Computed values

1. RhV [Cmmm], -3% biaxial (001) strain at constant perpendicular cell length: r²SCAN mean distance to the closest neighbouring atom 2.429 Å, distance from rhodium to the closest atom in its first coordination shell 2.575 Å, longest Rh–neighbour distance in the first coordination sphere 2.817 Å
2. C2H8CdI2N4O2 [P2_1/c]: r2SCAN+rVV10 (remark: doubtful: it includes the strain energy of another functional's geometry) heat of formation -0.64 eV/atom
3. Lu2SSe2 [Immm], +2% uniaxial strain along [001]: SevenNet-0 (machine-learned potential) volume 26.7 Å³ per atom
4. Mg3Nb6O11 [P-3m1], +1.5% (10-10) biaxial strain: LC-ωPBE calculated lowest direct bandgap 6.710 eV